| Formula | System | Theory | Remark | Saddle-point energy referenced to the lone neutral dangling bond, a free H2 molecule and a hole at the Al0.25Ga0.75N VBM [eV] |
|---|---|---|---|---|
| (Ga2Al)≡N• dangling bond near the Si3N4/polar Al0.25Ga0.75N interfaces | 1.0 Å into the Al0.25Ga0.75N from interface 2, the N face, (000-1), of Al0.25Ga0.75N against Si3N4, total charge +1, reaction: N-H + H on an anion → bare N + H2 | r²SCAN | one path at one site in one model; the bonds that change differ from those named; a doubtful saddle; no saddle lies above both ends; more than one step, with one saddle converged; a lower spin state wasn't relaxed; not checked against measurements | -0.56 |